Computed values

compound  space group  method  result
Cr(Se2O5)(HSeO3)  Pnma  r²SCAN+U  calculated smallest direct band-gap energy Eg,dir 3.29 eV
OsSbSe  P21/c  r²SCAN shifted to the HSE06 gap  calculated optical absorption onset relative to Eg 0.14 eV; photon energy hν at the 10 per micron onset of direct absorption 2.09 eV; direct optical absorption coefficient α at λ = 589 nm 11 per μm; ideal solar conversion efficiency of a 0.5 micron thick PV cell without phonon-assisted absorption 21.8 %
Ag3SnF8  C222  r²SCAN  fluorine 2p occupation number per atom 5.6; occupied F 2p band center relative to the Fermi level -4.37 eV
Cs2SnS3  C2/m  r²SCAN+rVV10 shifted to the HSE06 gap  photon energy hν at the 1 per micron onset of direct absorption 3.68 eV; calculated optical absorption onset relative to Eg 0.17 eV; photon energy hν at the 10 per micron onset of direct absorption 4.03 eV; direct optical absorption coefficient α at λ = 589 nm 0.00 per μm; ideal solar conversion efficiency of a 0.5 micron thick PV cell without phonon-assisted absorption 0.6 %